DFT results

According to transition-state theory on ωB97M-V//r2SCAN+rVV10, the reaction H2(g) + Cl* → H* + HCl(g) (exchange with a surface group; the molecule's H atom bonds to the surface group's Cl atom, and the rest of the molecule stays on the surface) at a surface In atom on otherwise bare InAs(110) (neighbouring As site occupied by H, cell area 1.57 nm²) (remark: not checked against measurements; a lower path may exist) has a log10(rate/s⁻¹) per free site from the gas at 1 Torr, 400 °C of -9.5, a log10(rate/s⁻¹) per free site from the gas at 1 Torr, 550 °C of -7.0 and a log10(rate/s⁻¹) per free site from the gas at 1 Torr, 700 °C of -5.3.

At the transition-state theory on RPBE//r2SCAN+rVV10 level, the ligand transfer F* + AlCl(CH3)2 → CH3* + AlFCl(CH3), which hands CH3 to a top Zr atom (originally bonded to 5 F and 3 O; already with 2 CH3 in place of as many F) on fluorinated (-111)-oriented slab of monoclinic ZrO2 with 18.0 × 10¹⁴ fluorine atoms per cm² (surface area of 1.33 nm² per cell) (remark: r2SCAN+rVV10 missed its lab check on barriers; a higher saddle may lie on the way; a surface atom is also pulled from its site; the barrier may be largely the molecule's release from another site; the starting surface has a lower form; the surface is metastable, as it has a lower form) shows a log10(rate/s⁻¹) per free site, from the gas at 1 Torr and 150 °C of -10.2, a log10(rate/s⁻¹) per free site, from the gas at 1 Torr and 250 °C of -8.4 and a log10(rate/s⁻¹) per free site, from the gas at 1 Torr and 350 °C of -7.1.

According to transition-state theory on r2SCAN+rVV10, the etch step (*Ge)2(*GeH)Ge(SH) + HBr(g) → (*Ge)2GeBr(SH) + *GeH2 (HBr breaking the Ge-Ge dimer bond) on (2×1)-reconstructed Ge(100) with SH/H-capped dimers (one of each per dimer), every SH on the same side of the row (initial-state site: d(Ge–S) = 2.26 Å, d(Ge–Ge) = 2.45, 2.46, 2.50 Å, cell area 1.28 nm²) (remark: this method missed its lab check on barriers; a lower path may exist) has a log10(rate/s⁻¹) per free site, from the gas at 1 Torr and 25 °C of -11.3, a log10(rate/s⁻¹) per free site, from the gas at 1 Torr and 250 °C of -5.2, a log10(rate/s⁻¹) per free site, from the gas at 1 Torr and 600 °C of -1.9, a log10 of the surface reaction rate constant in s⁻¹ at 25 °C, from the adsorbed state of -6.7, a log10 of the surface reaction rate constant in s⁻¹ at 250 °C, from the adsorbed state of 1.7 and a log10 of the surface reaction rate constant in s⁻¹ at 600 °C, from the adsorbed state of 6.3.

According to transition-state theory on HSE06-D3(BJ)//r2SCAN+rVV10, the etch step (*N)3Si(NH2) + HCl(g) → (*N)3SiCl + NH3(g) (HCl replacing NH2) on β-Si3N4(10-10) (NH2: 4.5 nm⁻², NH: 4.5 nm⁻²) (simulation cell of 1.32 nm²) (remark: r2SCAN+rVV10 missed its lab check on barriers; a higher saddle may lie on the way; a lower path may exist; the saddle covers only a later part of the step) has a log10(r/s⁻¹) for barrier crossing per vacant site from the gas at 1 Torr and 600 °C of 1.8.

According to transition-state theory on RPBE//r2SCAN+rVV10, the reaction NH2* + N2H4 → NHNH2* + NH3 (surface group's replacement) on amorphous Si2N2O with 1.7 NH2, 3.4 OH and 3.4 NH per nm² (in-plane supercell area of 1.18 nm²) (remark: not checked against measurements; its edge-sharing tetrahedra may be unusually reactive; one patch of a glass that a learned potential made) has a log10(r/s⁻¹) per free site from the gas at 1 Torr and 100 °C of -18.1, a log10(r/s⁻¹) per free site from the gas at 1 Torr and 200 °C of -14.2, a log10(r/s⁻¹) per free site from the gas at 1 Torr and 300 °C of -11.6 and a log10(r/s⁻¹) per free site from the gas at 1 Torr and 400 °C of -9.8.

At the transition-state theory on RPBE//r2SCAN+rVV10 level, the etch step (*Si)(*SiH)2Si• + SF6(g) → (*Si)(*SiH)2SiF + SF5(g) (the dangling bond taking F from SF6) on (110) surface of silicon with every outermost atom terminated by a single hydrogen atom (simulation cell of 1.25 nm²) (remark: r2SCAN+rVV10 missed its lab check on barriers; semilocal DFT tends to lower or remove radicals' barriers) shows a log10(r/s⁻¹) for barrier crossing per vacant site from the gas at 1 Torr and 25 °C of -0.5, a log10(r/s⁻¹) for barrier crossing per vacant site from the gas at 1 Torr and 250 °C of 1.3 and a log10(r/s⁻¹) for barrier crossing per vacant site from the gas at 1 Torr and 600 °C of 2.5.

At the transition-state theory on RPBE//r2SCAN+rVV10 level, the reaction O-WCl5* + NH3 → O-WCl4(NH2)* + HCl (co-reactant's ligand exchange; following O-H* + WCl6 → O-WCl5* + HCl; the grafted W is bonded to one O of the surface) on (101) face of α-cristobalite (SiO2) bearing 4.9 single silanols (≡Si–OH) per square nanometre (in-plane supercell area of 1.63 nm²) (remark: r2SCAN+rVV10 missed its lab check on barriers; this method's largest rise lies between other states) shows a log10(r/s⁻¹) per free site from the gas at 1 Torr and 100 °C of -9.1, a log10(r/s⁻¹) per free site from the gas at 1 Torr and 200 °C of -6.6, a log10(r/s⁻¹) per free site from the gas at 1 Torr and 300 °C of -4.9, a log10(r/s⁻¹) per free site from the gas at 1 Torr and 400 °C of -3.7, a base-10 logarithm of the forward reaction rate constant (s⁻¹) from the adsorbed complex at 100 °C of -3.4 and a base-10 logarithm of the forward reaction rate constant (s⁻¹) from the adsorbed complex at 200 °C of -0.1.

At the transition-state theory on r2SCAN+rVV10 level, the reaction O-H* + InMe3 → O-InMe2* + CH4 (first ligand exchange) on GaAs(110) with Ga-OH and As-H surface groups, one on each top Ga and As atom (A = 1.35 nm² per surface cell) (remark: this method missed its lab check on barriers) shows a log10(rate/s⁻¹) per free site from the gas at 1 Torr, 100 °C of 4.4, a log10(rate/s⁻¹) per free site from the gas at 1 Torr, 200 °C of 3.2, a log10(rate/s⁻¹) per free site from the gas at 1 Torr, 300 °C of 2.4, a log10(rate/s⁻¹) per free site from the gas at 1 Torr, 400 °C of 1.8, a log10 of the surface reaction rate constant in s⁻¹, starting from the adsorbed state, at 100 °C of 4.7 and a log10 of the surface reaction rate constant in s⁻¹, starting from the adsorbed state, at 200 °C of 6.4.